With AM05, we obtain for Ga incorporated on the Ge sublattice (Ga(Ge)) (6-fold site) in SrGe₂O₅ (C2/c) (on 1 of 8 sublattice sites) a computed widest gap near the Fermi level of 2.648 eV and a computed gap between filled and empty levels of 0.000 eV.